{"formula": "La₂TeS₂", "sg": "P3̄m1, no. 164", "case": "at 300 K", "xc": "r2SCAN+rVV10", "median mean free path of heat-carrying phonons [nm]": 35, "median v_g (heat carriers) [km s⁻¹]": 2.0, "median heat-carrier lifetime [ps]": 16}